Calculated properties

| Compound | Space group | System | Functional | Remark | Result |
|---|---|---|---|---|---|
| CdHgZn2Te4 | R3m | +2.25% biaxial strain in the (0001) plane | PET-OMAD-S (machine-learned potential) | - | E$_{strained}$ − E$_{unstrained}$ 7.391 meV atom⁻¹; average in-plane normal stress (+ tensile, − compressive) 1.657 GPa |
| NaYAsBr | #123 | under biaxial strain of -1% in the (001) plane | optB88-vdW | - | E$_{strained}$ − E$_{unstrained}$ 2.446 meV atom⁻¹; average in-plane normal stress (+ tensile, − compressive) -1.575 GPa |
| Ta$_{2}$Ru$_{2}$Ni$_{3}$Si$_{8}$ | #160 | under biaxial strain of +1% in the (0001) plane | MACE-MPA-0 (machine-learned potential) | - | E$_{strained}$ − E$_{unstrained}$ 1.149 meV atom⁻¹; average in-plane normal stress (+ tensile, − compressive) 1.210 GPa |
| WMoSTe3 | P3m1 | -2.4% uniaxial strain along [1-100] | rVV10 | - | E$_{strained}$ − E$_{unstrained}$ 5.938 meV atom⁻¹; σ (uniaxial, tension positive) -3.299 GPa |
| MoTiSr2O6 | I4/m, tetragonal | (110) in-plane biaxial strain of -1% | MACE-MPA-0 (machine-learned potential) | - | E$_{strained}$ − E$_{unstrained}$ 1.746 meV atom⁻¹; average in-plane normal stress (+ tensile, − compressive) -2.370 GPa |
| SbVTe$_{4}$ | - | ultrathin sheet, uniaxial strain ε$_{yy}$ = +1.5%, y in-plane and ⊥ shortest lattice vector | CHGNet 0.3.0 (machine-learned potential) | doubtful: it relaxed to a cell whose proportions differ from the given one's by over 8% | E$_{strained}$ − E$_{unstrained}$ 0.193 meV atom⁻¹; 2D uniaxial stress σ (positive in tension) 0.093 N/m |
| Al3PAsSb | Cm | +3% biaxial strain in the (001) plane | GGA-PBE | - | E$_{strained}$ − E$_{unstrained}$ 15.86 meV atom⁻¹; average in-plane normal stress (+ tensile, − compressive) 3.329 GPa |
| orthorhombic NiGe | Pnma | +2.25% shear strain between [010] and [001] | PET-MAD-S 1.6 (machine-learned potential) | - | E$_{strained}$ − E$_{unstrained}$ 1.348 meV atom⁻¹; shear stress 1.447 GPa |
| TlI | - | ultrathin sheet, under an in-plane biaxial strain of +3% | r2SCAN+rVV10 | - | E$_{strained}$ − E$_{unstrained}$ 9.278 meV atom⁻¹; avg. in-plane σ$_{2D}$ (tension > 0) 0.775 N/m |
| GaP | #166 | +2% (11-20) biaxial strain, out-of-plane dimension fixed | PET-OMAD-S (machine-learned potential) | - | E$_{strained}$ − E$_{unstrained}$ 8.918 meV atom⁻¹; average in-plane normal stress (+ tensile, − compressive) 3.392 GPa |
| ordered In$_{0.5}$Ga$_{0.5}$Se | #160 | ε_[1-100] = +3%, uniaxial | DFT-LDA | - | E$_{strained}$ − E$_{unstrained}$ 5.036 meV atom⁻¹; σ (uniaxial, tension positive) 2.050 GPa |
| ordered HfSn$_{0.5}$Si$_{0.5}$O$_{4}$ | #119 | under biaxial strain of +3% in the (100) plane | MACE-MPA-0+D3(BJ) (machine-learned potential) | - | E$_{strained}$ − E$_{unstrained}$ 23.07 meV atom⁻¹; average in-plane normal stress (+ tensile, − compressive) 9.488 GPa |
| cassiterite (SnO$_{2}$) | - | ε_[001] = +1.5%, uniaxial | SevenNet-0 (machine-learned potential) | - | E$_{strained}$ − E$_{unstrained}$ 2.102 meV atom⁻¹; σ (uniaxial, tension positive) 3.560 GPa |
| ordered W$_{0.5}$Mo$_{0.5}$S$_{2}$ | - | ultrathin sheet, under an in-plane biaxial strain of +1% | GFN1-xTB (tight binding) | - | E$_{strained}$ − E$_{unstrained}$ 2.280 meV atom⁻¹; avg. in-plane σ$_{2D}$ (tension > 0) 1.181 N/m |
| PdNi2 | Immm | +1.5% uniaxial strain along [001], other dimensions held | MACE-MPA-0 (machine-learned potential) | - | E$_{strained}$ − E$_{unstrained}$ 2.242 meV atom⁻¹; σ (uniaxial, tension positive) 3.708 GPa |
| MgHfSi$_{2}$O$_{7}$ | #5 | under biaxial strain of +2.4% in the (010) plane | PET-MAD-S 1.6 (machine-learned potential) | - | E$_{strained}$ − E$_{unstrained}$ 9.949 meV atom⁻¹; average in-plane normal stress (+ tensile, − compressive) 5.801 GPa |
| ordered Al$_{0.5}$InGa$_{0.5}$NAs | #3 | ε_[010] = -0.8%, uniaxial | MACE-MPA-0 (machine-learned potential) | - | E$_{strained}$ − E$_{unstrained}$ 0.212 meV atom⁻¹; σ (uniaxial, tension positive) -0.449 GPa |
| ordered Al$_{0.5}$Ga$_{0.5}$VSe$_{4}$ | #5 | under biaxial strain of -0.75% in the (001) plane | PBE0+D3(BJ)-ATM | doubtful: it includes the strain energy of another functional's geometry | E$_{strained}$ − E$_{unstrained}$ 0.794 meV atom⁻¹ |
| Na2SO | P31m | -1% biaxial strain in the (0001) plane | MACE-MPA-0 (machine-learned potential) | - | E$_{strained}$ − E$_{unstrained}$ 0.803 meV atom⁻¹; average in-plane normal stress (+ tensile, − compressive) -0.730 GPa |
| Ta$_{4}$GeC$_{3}$ | #215 | +1.5% [001] uniaxial strain, lateral dimensions fixed | PET-OMAD-S (machine-learned potential) | - | E$_{strained}$ − E$_{unstrained}$ 2.344 meV atom⁻¹; σ (uniaxial, tension positive) 2.688 GPa |
| Li$_{3}$PS$_{4}$ | #121 | +2% [110] uniaxial strain, lateral dimensions fixed | RPBE+D3 | - | E$_{strained}$ − E$_{unstrained}$ 0.882 meV atom⁻¹; σ (uniaxial, tension positive) 0.984 GPa |
| ordered Ta$_{0.125}$Nb$_{0.875}$N | #42 | ε_[001] = -2%, uniaxial | GGA-PBEsol | - | E$_{strained}$ − E$_{unstrained}$ 7.044 meV atom⁻¹; σ (uniaxial, tension positive) -10.87 GPa |
| Ir$_{2}$CoNi$_{5}$Si$_{8}$ | #6 | ε_[010] = -2%, uniaxial | MACE-MPA-0 (machine-learned potential) | - | E$_{strained}$ − E$_{unstrained}$ 0.899 meV atom⁻¹; σ (uniaxial, tension positive) -1.122 GPa |
| BaPbTiSnO$_{6}$ | #216 | ε_[001] = -1.2%, uniaxial | GGA-PBE | - | E$_{strained}$ − E$_{unstrained}$ 1.334 meV atom⁻¹; σ (uniaxial, tension positive) -2.610 GPa |
| ScNbN$_{2}$O | #65 | ε_[010] = +2%, uniaxial | PET-OMAD-S (machine-learned potential) | - | E$_{strained}$ − E$_{unstrained}$ 2.874 meV atom⁻¹; σ (uniaxial, tension positive) 3.048 GPa |
| Pb$_{4}$SnSeTe$_{4}$ | #44 | ε_[001] = -1.2%, uniaxial | GFN1-xTB (tight binding) | - | E$_{strained}$ − E$_{unstrained}$ 0.679 meV atom⁻¹; σ (uniaxial, tension positive) -0.628 GPa |
| Cd4TiCaSb4 | P2/m, monoclinic | +1.2% strain applied along the [010] axis | PET-OMat-S (machine-learned potential) | - | E$_{strained}$ − E$_{unstrained}$ 0.354 meV atom⁻¹; σ (uniaxial, tension positive) 0.294 GPa |
| NbTiV2Si4 | Pmmm | +2% biaxial strain in the (010) plane | PET-OMat-S (machine-learned potential) | - | E$_{strained}$ − E$_{unstrained}$ 9.845 meV atom⁻¹; average in-plane normal stress (+ tensile, − compressive) 5.324 GPa |
| TiVWGe$_{6}$ | #3 | +2.4% [010] uniaxial strain, lateral dimensions fixed | MACE-MPA-0 (machine-learned potential) | - | E$_{strained}$ − E$_{unstrained}$ 8.885 meV atom⁻¹; σ (uniaxial, tension positive) 7.447 GPa |
| Hf$_{5}$Al$_{2}$C$_{3}$ | #166 | under biaxial strain of -3.6% in the (0001) plane | GGA-PBE | - | E$_{strained}$ − E$_{unstrained}$ 49.51 meV atom⁻¹; average in-plane normal stress (+ tensile, − compressive) -14.51 GPa |
| In$_{5}$AlAs$_{6}$ | #8 | ε_[100] = +3%, uniaxial | r²SCAN | - | E$_{strained}$ − E$_{unstrained}$ 6.638 meV atom⁻¹; σ (uniaxial, tension positive) 2.564 GPa |
| Al$_{2}$GaP$_{2}$As | #156 | under biaxial strain of -1.5% in the (10-10) plane | PET-OMAD-S (machine-learned potential) | - | E$_{strained}$ − E$_{unstrained}$ 4.512 meV atom⁻¹; average in-plane normal stress (+ tensile, − compressive) -2.288 GPa |